Task: estimate the DFT (PBEsol) result for Cr at the Ir(111)/TiN(111) coincidence interface with Ti-terminated TiN (one impurity atom per 1.02 nm², near-coincidence match of 16:13 surface cells, in-plane rotation 13.9°, misfit accommodated by straining TiN 0.8% and 0.8%) (remark: the same calculation in r2SCAN missed its lab check; an idealized interface, with no sites tried inside the TiN; the conductor would break within itself first).
Answer: Rice-Wang change in the work of separation per solute atom (negative if embrittling) (solute on the Ir fracture surface) -0.43 eV

Q: What does PBEsol on HSE06 geometries give for Hg on Si's site in zinc-blende SiGe in F-43m (an ordered alloy, charge -1, spin 1/2, about Cs symmetry, nucleus: Ge with 3 Si at 2.37 to 2.38 Å and 1 Hg at 2.63 Å, with the most spin) (remark: sensitive to the k-mesh)?
A: The net spin on the atom (in its Voronoi cell) is 0.194 electrons.

Task: estimate the ωB97M-V/SMD//B3LYP-D4 result for the wet-etch reaction in which aqueous HF<sub>2</sub>⁻ breaks the Ge-Ge bond of germanium modeled as a Ge(OH)<sub>2</sub>F-GeH<sub>3</sub> cluster (3 extra explicit H2O, [etchant] = 1 M, associative pathway) (remark: this method missed its lab check).
Answer: Gibbs energy of the reactant complex relative to the separated reactants (25 °C) 17.2 kJ/mol, Gibbs energy of the first intermediate relative to the separated reactants (adduct, 25 °C) 8.4 kJ/mol, Gibbs energy of the second transition state relative to the separated reactants (Ge-F forms and 2 H transfers, 25 °C) 62.3 kJ/mol, Gibbs energy of the second intermediate relative to the separated reactants (adduct, 25 °C) 24.4 kJ/mol, Gibbs energy of the third transition state relative to the separated reactants (Ge-Ge breaks, 25 °C) 132.4 kJ/mol and Gibbs energy of the third intermediate relative to the separated reactants (with the bond broken and a new group on the center, 25 °C) 116.0 kJ/mol

Q: What does transition-state theory on r2SCAN+rVV10 give for a Nb monomer at a close-packed step on Ir(100) (remark: this method missed its lab check on barriers)?
A: The rate per path of hopping on the terrace (25 °C) is 1.3e-09 s⁻¹, the rate per path of hopping on the terrace (100 °C) is 2.5e-05 s⁻¹, the rate per path of hopping on the terrace (250 °C) is 1.9 s⁻¹ and the rate per path of hopping on the terrace (400 °C) is 980 s⁻¹.

Q: What does r2SCAN meta-GGA give for an O atom (bonded to 3 In and 1 Zn; 3.07 Å from the defect) at an O vacancy holding two H (charge 0; as two H on metals; the missing O was bonded to 3 In; nearest metals In at 1.8 Å, In at 2.2 Å, In at 2.3 Å, In at 3.1 Å and In at 3.3 Å) in non-crystalline In-Zn oxide of metal composition In:Zn = 5:1 (remark: such values missed their lab check; a learned potential made the glass; includes a lasting rearrangement of the glass; the sign means little, as η is near 1)?
A: The quadrupole coupling C_Q of ¹⁷O is -2.90 MHz and the field-gradient asymmetry η is 0.90.

Task: estimate the TASK result for an O vacancy near the interface of SiO<sub>2</sub> on Si<sub>0.75</sub>Ge<sub>0.25</sub>(110) strained to Si (z = 2.4 Å into a-SiO<sub>2</sub> (z = 0 at interface 1), bonding neighbors: 2 Si) (remark: one site in one model; one charge is only metastable; the same calculation in HSE06 missed its lab check).
Answer: transition level above valence band of Si0.75Ge0.25 (+1/0) -3.27 eV

Q: What does r2SCAN meta-GGA give for a carbon dopant on a nitrogen site (C<sub>N</sub>) in sinoite (disilicon dinitride oxide) (total magnetic moment 1 μB for q = 0 and 0 μB for q = -1) (remark: such values missed their lab check)?
A: The relaxation energy (charge 0, from the geometry of charge -1) is 0.92 eV, the Huang Rhys factor (charge 0, from the geometry of charge -1) is 13, the effective phonon energy (charge 0, along the 0/-1 configuration coordinate) is 62 meV, the relaxation energy (charge -1, from the geometry of charge 0) is 0.95 eV, the Huang Rhys factor (charge -1, from the geometry of charge 0) is 13 and the effective phonon energy (charge -1, along the 0/-1 configuration coordinate) is 65 meV.

Task: estimate the rev-vdW-DF2 result for the reaction MoCl4* → MoCl3* + Cl* on Mo(321) precovered with 10.8 O per nm² (1.11 nm² cell) (remark: this method missed its lab check on clean surfaces' barriers; the layer rearranges into a higher form than its reference, and a lower one may exist).
Answer: energy of the transition state relative to the gas-phase reactant -3.18 eV and energy of the transition state less that on the clean surface, both relative to the gas 2.73 eV

Q: What does r2SCAN meta-GGA give for an O atom (bonded to 3 In; 3.52 Å from the defect) at interstitial H (charge -1; as H on metal; nearest metals In at 1.7 Å, Zn at 1.8 Å, In at 2.1 Å, In at 3.3 Å and In at 3.4 Å) in non-crystalline In-Zn oxide of metal composition In:Zn = 2:1 (remark: not checked against measurements; a learned potential made the glass; usually not the lowest form at this charge; without the cell's charged background, about 0.2 eV higher per unit of positive charge; with the core hole its sign may differ)?
A: The initial-state O 1s binding-energy shift (relative to its element's mean in the defect-free film) is -0.05 eV and the initial-state O 1s binding-energy shift (relative to the same atom without the defect) is 0.14 eV.

Q: What does LAK on r2SCAN geometries give for a Zn atom (bonded to 4 O; 3.90 Å from the defect) (the lower in coupling of 2 such) at an O vacancy (charge 0; the missing O was bonded to 1 Ga and 3 Zn; nearest metals Zn at 1.4 Å, Zn at 1.8 Å, Zn at 2.1 Å, Ga at 2.2 Å and Ga at 3.5 Å) in non-crystalline Ga-Zn oxide of metal composition Ga:Zn = 1:1 (remark: such values missed their lab check; a learned potential made the glass)?
A: The quadrupole coupling C_Q of ⁶⁷Zn is 23.3 MHz.

Q: What does HSEsol give for a pair made of a phosphorus dopant on a carbon site and a beryllium dopant on a silicon site (P<sub>C</sub>–Be<sub>Si</sub>) in 4H-carborundum in P6<sub>3</sub>mc (energetically preferred configuration in each charge state) (remark: not checked against measurements)?
A: The lowest principal value of the elastic dipole (positive if it expands the crystal) (charge 0) is 4.8 eV, the middle principal value of the elastic dipole (positive if it expands the crystal) (charge 0) is 14.2 eV and the highest principal value of the elastic dipole (positive if it expands the crystal) (charge 0) is 14.7 eV.

Q: What does r2SCAN-D4/SMD//B3LYP-D4 give for the aqueous cleavage of the B-O bond of [B(OH)F2-OSiH3]⁻ (a cluster model of borosilicate glass) by HF with H3O⁺ (microsolvated with 3 more H2O, 1 mol/L etchant, pre-formed etchant complex, dissociative pathway) (remark: this method missed its lab check)?
A: The log10 of the Eyring rate per bond in s⁻¹ (25 °C, 1 mol/L of preassociated etchant) is 3.8.

Q: What does optB88-vdW on rev-vdW-DF2 geometries give for an ordered monolayer of the phosphonic acid C18H39O3P (R-PO(OH)2 → RPO3H* + H*, R = octadecyl, H* on a surface anion) on bare tetragonal SrTiO3(001), SrO-ended (4.95 × 10¹⁴ molecules/cm², 3 per cell) (remark: this kind of calculation missed its lab check; such changes were mostly too negative)?
A: The change in work function on coating (the step in the vacuum level, with no band bending) is 1.86 eV.

Task: estimate the r2SCAN+rVV10 result for the reaction O-SiMe(NMe2)2* + NH3 → O-SiMe(NH2)(NMe2)* + HNMe2 (co-reactant's ligand exchange; following O-H* + SiMe(NMe2)3 → O-SiMe(NMe2)2* + HNMe2; the grafted Si is bonded to one O of the surface) on α-cristobalite SiO2(101) with 4.9 single silanols per nm² (1.63 nm² cell) (remark: not checked against measurements).
Answer: adsorption energy before reaction (negative if bound) -0.67 eV, reaction energy (from the separated reactants to the separated products) 0.01 eV, reaction energy (from the separated reactants to the separated products, at the best site found) -0.09 eV, reaction energy (from the separated reactants to the adsorbed products, before desorption) -0.41 eV and desorption energy of the gaseous product 0.42 eV

Task: estimate the HSE06 ΔSCF on r2SCAN+rVV10 geometries result for a Ta atom (in C8H24N4Ta; bonded to 4 N, and to Ge of the surface) of the adsorbed product of the step Ge-H* + Ta(NMe2)5 → Ge-Ta(NMe2)4* + HNMe2 on Ge(100)-(2×1), with one H on each dimer atom (coverage 0.78 per nm²) (remark: its lab check passed, but had no case like this; its calibration, in a metal, may not carry over; the product may have lower forms; less sure, as electrons probably drifted into a level that the hole pulls down; less sure for a transition metal in a compound).
Answer: core-level Ta 4f7/2 binding energy (from the vacuum level of the adsorbate-free surface, calibrated to one measured line) 29.69 eV

Q: What does HSE06 hybrid DFT give for nitrogen vacancy near the HfO<sub>2</sub>/GaN(0001) interface (0.9 Å into the GaN from interface 2 (N-face (000-1) GaN against HfO<sub>2</sub>), site bonded to 3 Ga + 1 Hf) (remark: one site in one model; the defect moves or rebonds away from this site; includes a wider rearrangement of the stack; this method missed its lab check)?
A: The transition level above valence band of GaN (+3/-1) is 2.89 eV, the transition level below conduction band of GaN (+3/-1) is 0.32 eV, the transition level above valence band of amorphous HfO2 (+3/-1) is 3.57 eV and the transition level below conduction band of amorphous HfO2 (+3/-1) is 1.98 eV.